Simulation summary

| formula | symmetry | method | result |
|---|---|---|---|
| tetragonal Na2MnSiSe4 | I-4, #82 | DFT-r2SCAN | largest atomic moment 4.28 μB; magnetisation 0.00 T; lead of parallel spins over the best other order -8.2 meV per magnetic atom |
| tetragonal Sc2MgCo2 | P4/mbm, #127 | DFT-PBE | energy of formation -0.20 eV per atom |
| ScZnGa | P63/mmc | DFT-r2SCAN | net moment 0.00 μB per atom |
| trigonal NaLuW | P-3m1, #164 | DFT-r2SCAN | density 5.84 g/cm³; energy above competing phases 59 meV/atom; cohesive energy 6.33 eV/atom |